1. short-circuited Mo(110)/Hf0.5Zr0.5O2(001)/Mo(110) capacitor with a polar Pca2_1 film, 8 cation planes thick, ordered alloy, bcc Mo strained to fit the film, abrupt single-domain model, polarization counted from cubic fluorite, with Ta in place of the metal of the electrode's first plane at its top interface, polarized toward the top interface, at the interface that the polarization points away from: r2SCAN+rVV10 (remark: not checked against measurements) O(film)–Mo(electrode) contacts per unit interface area 18.9 per nm², minimum O(film)–Mo(electrode) interatomic distance d_min 2.07 Å, mean contact distance between the film's oxygen and the electrode's molybdenum atoms 2.18 Å, Zr(film)–Mo(electrode) contacts per unit interface area 13.9 per nm², minimum Zr(film)–Mo(electrode) interatomic distance d_min 2.93 Å, mean contact distance between the film's zirconium and the electrode's molybdenum atoms 3.39 Å